Crystal  Symmetry  System  Method  Result
Rb1 Sb3 Sn3  Pnma, orthorhombic  temperature: 900, bands: hse06, carriers: electrons, doping: 19  AMSET without the carriers' screening of phonons (r2SCAN's bands fitted to HSE06's, with spin-orbit coupling)  POP share of the total electron scattering rate at 900 K (pure crystal) 79 %; polar optical phonon scattering rate of electrons in the pure crystal at 900 K 102.2 per ps; Seebeck coefficient calculated with AMSET at 900 K and an electron concentration of 10¹⁹ cm⁻³ -453 uV/K
Li1 Mo1 O2  P-1, triclinic  -  AMSET without the carriers' screening of phonons (r2SCAN's bands fitted to HSE06's, with spin-orbit coupling)  POP share of the total electron scattering rate at 900 K (pure crystal) 96 %; ratio of the maximum n-type power factor along the best axis to the worst-axis power factor at the same carrier concentration (AMSET, 900 K) 108.9; n-type PF_max at 900 K (AMSET, best axis) 30.2 μW/(cm K²); AMSET n-type conductivity at 900 K for n = 10¹⁹ cm⁻³ 4 S/cm; AMSET carrier mobility at an n-type doping level of 10¹⁹ cm⁻³ and T = 900 K 3 cm²/Vs
BaCuScS3  Cmcm  -  AMSET without the carriers' screening of phonons (r2SCAN's bands fitted to HSE06's, with spin-orbit coupling)  POP share of the total electron scattering rate at 900 K (pure crystal) 100 %; ratio of the maximum n-type power factor along the best axis to the worst-axis power factor at the same carrier concentration (AMSET, 900 K) 5.8; n-type PF_max at 900 K (AMSET, best axis) 9.9 μW/(cm K²); AMSET n-type conductivity at 900 K for n = 10¹⁹ cm⁻³ 10 S/cm; AMSET carrier mobility at an n-type doping level of 10¹⁹ cm⁻³ and T = 900 K 6 cm²/Vs
BiCdTeI3  P3m1  temperature: 900, bands: hse06, carriers: electrons, doping: 19  AMSET without the carriers' screening of phonons (r2SCAN's bands fitted to HSE06's, with spin-orbit coupling)  POP share of the total electron scattering rate at 900 K (pure crystal) 89 %; polar optical phonon scattering rate of electrons in the pure crystal at 900 K 373.7 per ps; Seebeck coefficient calculated with AMSET at 900 K and an electron concentration of 10¹⁹ cm⁻³ -326 uV/K
O8 Pt3 Sn1  P21/c, monoclinic  temperature: 900, bands: hse06, carriers: electrons, doping: 19  AMSET without the carriers' screening of phonons (r2SCAN's bands fitted to HSE06's, with spin-orbit coupling)  POP share of the total electron scattering rate at 900 K (pure crystal) 66 %; polar optical phonon scattering rate of electrons in the pure crystal at 900 K 202.9 per ps; AMSET n-type conductivity at 900 K for n = 10¹⁹ cm⁻³ 5 S/cm; Seebeck coefficient calculated with AMSET at 900 K and an electron concentration of 10¹⁹ cm⁻³ -630 uV/K
Ag2ZnO2  C2/c  -  AMSET without the carriers' screening of phonons (r2SCAN's bands fitted to HSE06's, with spin-orbit coupling)  POP share of the total electron scattering rate at 900 K (pure crystal) 92 %; ratio of the maximum n-type power factor along the best axis to the worst-axis power factor at the same carrier concentration (AMSET, 900 K) 1.4; n-type PF_max at 900 K (AMSET, best axis) 7.8 μW/(cm K²); AMSET n-type conductivity at 900 K for n = 10¹⁹ cm⁻³ 27 S/cm; AMSET carrier mobility at an n-type doping level of 10¹⁹ cm⁻³ and T = 900 K 17 cm²/Vs